Formula & Symmetry & Method & Shear modulus of elasticity [GPa] & Young's modulus [GPa] & Poisson ratio & Density [g/cm^3] & K [GPa] & Elastic anisotropy index Aᵁ \\
\hline
SnSbAs & Imm2 & r²SCAN+rVV10 & 27.2 & 70.2 & 0.29 & 6.63 & 52.8 & 3.5 \\
C11H12ClFN2O2 & P-1 & r²SCAN+rVV10 & 6.6 & 17.2 & 0.29 & 1.59 & 12.3 & 7.8 \\